Calculated properties

RPBE ΔSCF on r2SCAN+rVV10 geometries predicts that a surface Ru atom (bonded to 6 Al and 4 Ru, and to C of the adsorbate; 0.1 Å above the adsorbate-free surface's top heavy atom) beside reacted SiMe3(OMe) (split into C3H9OSi (on Al and Ru) and CH3 (on Al and Ru)) on pristine RuAl(110) (surface coverage 1.00 nm⁻²) (remark: its lab check passed, but had no case like this; other products may be lower) has a Ru 3d5/2 CLS relative to the substrate component of 0.10 eV.